Computed values

formula, case, functional, remark, ⁶⁷Zn quadrupole coupling constant (C_Q) [MHz]
amorphous Ga-Zn-O with Ga:Zn = 1:1, "Zn atom (bonded to 4 O at 1.91 to 2.00 Å), pristine, quenched model 3", r²SCAN with semicore states, such values missed their lab check; a learned potential made the glass, -13.3
amorphous Ga-Zn-O with Ga:Zn = 1:5, "Zn atom (bonded to 4 O; 3.47 Å from the defect) at an O vacancy holding one H (charge -1; as H on metal; the missing O was bonded to 1 Ga and 3 Zn; nearest metals Ga at 1.6 Å, Zn at 1.8 Å, Zn at 2.1 Å, Zn at 2.7 Å and Ga at 3.2 Å)", HSE06 on r²SCAN geometries, "such values missed their lab check; a learned potential made the glass; metals trap two of the electrons, and in HSE06 such forms are almost never as stable as charge +1", -16.4